DFT results

ZnIn2Se2S2 in C2 was studied in r²SCAN+rVV10, where its c$_v$ at 298 K equals 0.315 J/g·K.